DFT results

IrAl3 in P42/mnm
functional: r²SCAN
Fermi-level DOS projected onto Ir 5d orbitals (per eV per Ir atom): 0.070
Fermi-level DOS projected onto Al 3p orbitals (per eV per Al atom): 0.044

scandium platinum nitride Sc₃PtN in #221
functional: r²SCAN
reflectance dip wavelength: 670 nm
reflectance R(λ_dip): 29 %

potassium copper oxide KCuO in #139
functional: r2SCAN + spin-orbit coupling
VB spin splitting: 0.00 meV
linear-in-k valence-band spin-splitting parameter: 0.00 eV Å
SOC-induced conduction-band spin splitting: 0.00 meV
spin-splitting coefficient α for conduction electrons: 0.00 eV Å

LiCaI3 in P21/m
functional: r2SCAN+rVV10
mean atoms-in-molecules (AIM) basin volume for Li: 4.2 Å^3
mean atoms-in-molecules (AIM) basin volume for Ca: 14.6 Å^3
mean atoms-in-molecules (AIM) basin volume for I: 55.0 Å^3

K2TlAs in P21/m
functional: r2SCAN+rVV10
ΔE_f: -0.43 eV atom⁻¹

SrNbSi₂O₇ in #5
functional: r²SCAN
n-type DOS effective mass: 3.6 m_0
300 K effective density of conduction-band states N_C: 1.7e+20 cm^-3
energy separation to the next conduction band of the same spin: 0.16 eV
spin splitting between the conduction band edges: 0.49 eV
hole effective mass m_h*: 21 m_0
density-of-states mass m_d* for holes: 14 m_0

Ba₂Au₃Ga₆ intermetallic in #189
functional: r²SCAN
nearest-neighbour spacing d(Ga–Ga): 2.57 Å
Au–Ga nearest-neighbor distance: 2.61 Å
Ba–Au nearest-neighbor distance: 3.45 Å

zirconium aluminum silicide Zr₂AlSi in #38
functional: r²SCAN
C_abs/V of a small sphere in water (400–700 nm): 14 μm²/μm³
C_abs/V of a small sphere in water (700–1350 nm): 5.9 μm²/μm³

Y3PdTe2 in C2/m
functional: r2SCAN+rVV10
real relative permittivity (n² − k²) at 633 nm: 4.9
ε_2 at 633 nm: 5.3

thallium nickel aluminum fluoride TlNiAlF₆ in #149
functional: r2SCAN+U
n-type DOS effective mass: 6.5 m_0
300 K effective density of conduction-band states N_C: 4.1e+20 cm^-3
energy separation to the next conduction band of the same spin: 0.02 eV
spin splitting between the conduction band edges: 0.58 eV
hole effective mass m_h*: 1.6 m_0
density-of-states mass m_d* for holes: 1.6 m_0

C₁₅H₁₀O₂ in #2
functional: r2SCAN+rVV10
distance to the convex hull: 204 meV atom⁻¹
cohesive energy of the solid: 5.46 eV atom⁻¹
mass density: 1.43 g/cc

La₂HfIn₉ intermetallic in #123
functional: r²SCAN
real relative permittivity (n² − k²) at 633 nm: -14
ε_2 at 633 nm: 24

NaAgInF6 in P42nm
functional: r2SCAN shifted to the HSE06 gap
theoretical absorption onset relative to the band gap: 0.01 eV
direct absorption onset at α = 10 μm⁻¹: 3.22 eV
absorption coefficient at 589 nm from direct transitions: 0.00 per μm
photovoltaic efficiency limit of a 0.5 μm film from direct optical transitions: 6.1 %

Dy₂Au₂Sn intermetallic in #136
functional: r²SCAN
mean imaginary part of the interband dielectric function from 800 to 2500 nm: 40

Na2AgCrCl6 in P21/c
functional: r2SCAN+U
ΔE_f: -1.52 eV atom⁻¹

sodium neptunium selenide Na₄NpSe₅ in #87
functional: r2SCAN+rVV10
number of electrons in occupied 6d states per Np atom: 2.7
number of electrons in occupied 5f states per Np atom: 3.9
DOS-weighted average of E − E_VBM over occupied Np 5f states: -1.21 eV
number of electrons in occupied 4p states per Se atom: 4.7
DOS-weighted average of E − E_VBM over occupied Se 4p states: -1.53 eV

demartinite (K₂SiF₆)
functional: r²SCAN
bulk elastic modulus: 30 GPa

sodium cerium silver selenide Na₃Ce₂AgSe₆ in #12
functional: r2SCAN+rVV10
mean atoms-in-molecules (AIM) charge on Na: 0.86 e
mean atoms-in-molecules (AIM) charge on Ag: 0.43 e
mean atoms-in-molecules (AIM) charge on Ce: 1.86 e
mean atoms-in-molecules (AIM) charge on Se: -1.12 e

Y₃Au intermetallic in #63
functional: r²SCAN
saturation magnetization: 0.14 T
DOS spin polarization at E_F: 12 %

nickel niobium antimonide Ni₂NbSb in #194
functional: r²SCAN
unscreened Drude ħω_p: 1.94 eV
minimum unscreened plasma energy over polarizations: 1.62 eV
lowest plasmon energy: 15.67 eV
solar absorptance at zero transmittance: 47 %
fraction of daylight transmitted by a 10-nm-thick film: 17 %
bandwidth of hyperbolic dispersion: 0.00 eV

C₁₅H₉NO₃ in #4
functional: r2SCAN+rVV10
EFG tensor eigenvalue V_zz for N: -2.56 ×10²¹ V/m²
η_Q(N): 0.06
absolute value of the nuclear quadrupole coupling constant of nitrogen: 1.27 MHz
frequency of the uppermost N NQR line: 0.967 MHz

Ti2Ni2Rh2GaAl in P-4m2
functional: r²SCAN
L* (CIELAB colour): 78
a* (CIELAB colour): -6
b* (CIELAB color): 3
C*_ab: 6

calcium scandium antimonide Ca₂Sc₃Sb₄ in #14
functional: r2SCAN+rVV10
resistivity–mean free path product along the worst axis: 84.6 ×10⁻¹⁶ Ω m²
transport spin polarization: 75 %

rubidium magnesium cadmium chloride Rb₄MgCd₃Cl₁₂ in #229
functional: r2SCAN+rVV10
energy separation between the two highest valence bands: 0.15 eV

Pm2Br5 in P21/m
functional: r2SCAN+rVV10
n-type DOS effective mass: 1.9 m_0
300 K effective density of conduction-band states N_C: 6.3e+19 cm^-3
energy separation to the next conduction band of the same spin: 0.00 eV
hole effective mass m_h*: 7.1 m_0
density-of-states mass m_d* for holes: 8.5 m_0
valence-band effective DOS at 300 K: 6.2e+20 cm^-3

lead cadmium uranium oxide Pb₂CdUO₆ in #14
functional: r²SCAN
number of electrons in occupied 6s states per Pb atom: 1.8
DOS-weighted average of E − E_VBM over occupied Pb 6s states: -5.48 eV
number of electrons in occupied 6p states per Pb atom: 0.9
DOS-weighted average of E − E_VBM over occupied Pb 6p states: -2.97 eV
number of electrons in occupied 4d states per Cd atom: 9.9
DOS-weighted average of E − E_VBM over occupied Cd 4d states: -6.60 eV

rubidium manganese chloride Rb₃MnCl₅ in #140
functional: r2SCAN+U+rVV10 shifted to the HSE06 gap
n_o(589 nm): 1.65
n (E ∥ c, λ = 589 nm): 1.66

cesium praseodymium zinc telluride CsPrZnTe₃ in #63
functional: HSE
remark: 4f levels left out
theoretical band gap: 2.01 eV
experiment: band gap = 2.12 eV (orthorhombic, approximate)

lithium calcium silicide LiCaSi₂ in #62
functional: r²SCAN
imaginary dielectric function ε_2 (interband only) at 0.5 eV: 22
imaginary dielectric function ε_2 (interband only) at 0.75 eV: 16
imaginary dielectric function ε_2 (interband only) at 1 eV: 10
imaginary dielectric function ε_2 (interband only) at 1.25 eV: 6.9
imaginary dielectric function ε_2 (interband only) at 1.5 eV: 8.6
imaginary dielectric function ε_2 (interband only) at 2 eV: 7.2

lithium barium platinum chloride Li₂BaPtCl₈ in #2
functional: r2SCAN+rVV10
distance to the convex hull: 75 meV atom⁻¹
cohesive energy of the solid: 3.55 eV atom⁻¹
mass density: 3.65 g/cc
DFT+SOC formation energy: -1.712 eV atom⁻¹

copper zinc bromide CuZnBr₄ in #82
functional: r2SCAN+rVV10 shifted to the HSE06 gap
theoretical absorption onset relative to the band gap: 0.14 eV
direct absorption onset at α = 10 μm⁻¹: 2.19 eV
absorption coefficient at 589 nm from direct transitions: 5.8 per μm
photovoltaic efficiency limit of a 0.5 μm film from direct optical transitions: 20.6 %

La2CoScO6 in Fm-3m
functional: r2SCAN+U
bulk elastic modulus: 197 GPa